* clean Cu(111), reaction CoCp2 → Co(C5H5)* + C5H5* (CoCp2 = bis(cyclopentadienyl)cobalt) at a full inhibitor layer of acetylacetone (enol) (bound by Hacac → C5H7O2* + ½ H2; 2.7 per nm²), 1.48 nm² cell, gas at 10 Pa: transition-state theory on r2SCAN+rVV10 (remark: not checked against measurements; a spectator ligand has slipped on or left its metal; from a constrained structure, not a true saddle; the inhibitors move aside, over an unknown barrier; the product can fall back, so it assumes a further step that takes 1 s; with estimated vibrations) log10 of the net rate per site in s⁻¹ at 150 °C, ignoring competing reactions -7.7, log10 of the net rate per site in s⁻¹ at 250 °C, ignoring competing reactions -8.6, log10 of the net rate per site in s⁻¹ at 350 °C, ignoring competing reactions -9.6
* the gas-phase dissociation Ru(allyl)Br(CO)⁻ → RuBr(CO) + allyl⁻: ωB97M-V//ωB97X-D3(BJ) (remark: not checked against measurements; a ground state's spin is unsure) energy change on dissociation at 0 K 4.50 eV
* NH2-terminated α-cristobalite SiO2(101) (4.9 NH2/nm²), surface N atom (bonded to H and Si, and to Hf of the adsorbate; accepting an H bond from N; level with the adsorbate-free surface's top heavy atom) beside the adsorbed product of the step N-H* + Hf(NEtMe)4 → N-Hf(NEtMe)3* + HNEtMe, coverage 0.61 per nm²: r2SCAN on r2SCAN+rVV10 geometries (remark: one of several forms of this termination; the surface is metastable, as it has a lower form; the product may have lower forms) net Bader charge of the nitrogen atom in the ground state -1.80 e, Bader charge of N with the core hole (hole charge included) -1.44 e
* BH2Br* → BHBr* + H* on Mo(321): RPBE//rev-vdW-DF2 (remark: not checked against measurements) energy of reaction with all species adsorbed separately 0.00 eV
* the reaction CCH2CHC* → CCHCHC* + H* on Rh(211): rev-vdW-DF2 d(C–H) at the transition state for the bond being cleaved 1.41 Å, magnitude of the imaginary frequency at the transition state in the rigid-slab approximation 700 cm^-1, net charge on the adsorbate at the saddle point (Bader partitioning) -0.67 e, E_ZPE(TS) − E_ZPE(IS) -0.18 eV
* hydroxylated α-Al2O3(0001), with 15.3 bridging OH per nm², C atom (in a molecule with no bond to the surface; bonded to 3 H and C) of intact adsorbed acetic acid, coverage 0.73 per nm²: HSE06 ΔSCF on r2SCAN+rVV10 geometries (remark: not checked against measurements) C 1s binding energy shift relative to C bonded to 3 H and C in gas-phase AcOH -1.16 eV
* CoSi (P2_13, no. 198), one F atom captured by the Si monovacancy: PBEsol on rescaled r2SCAN geometries (remark: not checked against measurements) log10 of the vacancy-to-host-atom ratio at which half of the fluorine is trapped at 100 °C -47.5, log10 of the vacancy-to-host-atom ratio at which half of the fluorine is trapped at 400 °C -26.6, log10 of the vacancy-to-host-atom ratio at which half of the fluorine is trapped at 800 °C -17.0
* CCl⁺ + Br + 2e⁻ channel in electron ionization of gaseous CClBr: PBE0-D3(BJ)//ωB97X-D3(BJ) minimum energy thermochemically required for the reaction at 0 K 11.75 eV